Calculated properties

- HNEt2 adsorbed on Ir(111), with a quarter layer of O in fcc hollows (2×2), molecular adsorption, coverage 0.98 nm⁻²: r2SCAN+rVV10 surface deformation energy 0.22 eV, adsorbate distortion energy 0.20 eV, E_int between the deformed adsorbate and surface -2.23 eV, adsorption energy contribution from nonlocal vdW correlation -0.59 eV
- atomic N adsorbed on α-quartz SiO2(10-10) with 7.6 vicinal silanols per nm², adsorbate loading of 0.76 per nm²: r2SCAN+rVV10 (remark: at best metastable, as a reacted form is lower in r2SCAN+rVV10; a bond of the surface opens) surface deformation energy 4.08 eV, E_int between the deformed adsorbate and surface -4.35 eV, adsorption energy contribution from nonlocal vdW correlation -0.12 eV, adsorption ΔZPE 0.11 eV, highest harmonic vibrational frequency of the adsorbate 1082 cm^-1